Calculated properties

When hexagonal Zr in P6_3/mmc (in tension along [2-1-10], other stresses relaxed) is calculated with DFT-r2SCAN, the elastic strain energy per atom under a tensile strain of 6.2% is 24.5 meV/atom and the elastic strain energy per atom under a tensile strain of 7.5% is 31.0 meV/atom.

We ran r2SCAN+rVV10 on a freestanding (110)-oriented film of GeO2 in the α-PbO2 structure (Pbcn, 2 cation layers thick) (indexed on a 4.3 × 5.3 × 4.8 Å cell, bare) (remark: not checked against measurements) and found that its surface stress f_xx (x along the 4.77 Å cell edge, tensile > 0) is -2.80 N/m, its in-plane surface stress normal to the 4.77 Å lattice vector (positive = tensile) is -1.73 N/m and its magnitude of the surface shear stress along the 4.77 Å cell edge is 0.00 N/m.

When the TiN/o-ZrO2/TiN stack in short circuit ((001)-oriented Pca2_1 film, Ti-terminated (111) electrodes) (8 cation planes thick, rock-salt TiN strained to fit the film, abrupt single-domain model, polarization counted from cubic fluorite, with 1/2 O added for each outermost cation at its top interface) is calculated with TASK on r2SCAN+rVV10 geometries (remark: not checked against measurements; a band edge is near the Fermi level in r2SCAN+rVV10, so carriers may spill into the film; electrons in the film probably pin an interface's barrier; such voltages were far off in lab checks, mostly with the wrong sign), the V_built-in (top-electrode minus bottom-electrode electron barrier, zero electric displacement) is -0.06 V.

When a lanthanum substitutional on zirconium neighboring a fluorine substitutional on oxygen in monoclinic ZrO2 (charge 0, on the O site with 3 Zr at 2.05 to 2.16 Å) is calculated with DFT-r2SCAN (remark: such values missed their lab check), the initial-state O 1s core-level binding energy shift relative to the pristine crystal for an atom 4.9 Å from the defect center is 0.30 eV and the initial-state O 1s core-level binding energy shift relative to the pristine crystal for an atom 5.4 Å from the defect center is -0.17 eV.

We ran r2SCAN+rVV10 on the reaction O-H* + (O)2AlEt* → (O)3Al* + C2H6 (later ligand exchange; following O-H* + AlEt3 → O-AlEt2* + C2H6 and then O-H* + O-AlEt2* → (O)2AlEt* + C2H6; the grafted Al is bonded to two O and one OH of the surface) on hydroxylated α-Al2O3(0001), with 15.3 bridging OH per nm² (1.37 nm² cell) and found that its q_Bader of the reacting O atom at the TS is -1.58 e, its q_Bader of the reacting H atom at the TS is 0.45 e, its q_Bader of the reacting Al atom at the TS is 2.55 e and its q_Bader of the reacting C atom at the TS is -0.56 e.

We ran ωB97M-V//r2SCAN+rVV10 on the reaction Ti(HCOO)4* → Ti vacancy + Ti(HCOO)4(g) at a top Ti atom (originally bonded to 4 O and 2 F) on fluorinated anatase TiO2(101) at an F density of 10.3 per nm² (1.16 nm² cell) (remark: not checked against measurements) and found that its ΔE_des of the etch product is 3.79 eV.

We ran ωB97M-V//r2SCAN+rVV10 on the ligand transfer F* + SiH4 → H* + SiH3F, which hands H to a top Ga atom (originally bonded to 3 F and 2 O) on fluorinated β-Ga2O3(010), with 11.6 F per nm² (1.37 nm² cell) (remark: not checked against measurements; the surface is metastable, as it has a lower form) and found that its pre-reaction adsorption energy, negative for a bound state is -0.59 eV, its reaction energy ΔE = E(separated products) − E(separated reactants) is -0.23 eV, its ΔE from separated reactants to adsorbed products, prior to desorption is -1.08 eV and its desorption energy of the volatile product is 0.85 eV.

When Bi on Ga's site in luzonite Ga3AlAs4 in P-43m (an ordered alloy) is calculated with r2SCAN with HSE06 band edges, the zero-phonon line (ZPL) for electron capture at q = +1 is 0.88 eV, the reorganisation energy λ for electron capture by a centre of charge +1 is 0.12 eV, the mean phonon energy ħω for electron capture at q = +1 is 29 meV, the Huang–Rhys factor (lower bound) for electron capture in the +1 charge state is 4.2, the configuration-coordinate crossing-point barrier for electron capture by the +1 charge state is 1.18 eV and the free-to-bound emission linewidth at 300 K (electron capture in charge state +1) is 0.20 eV.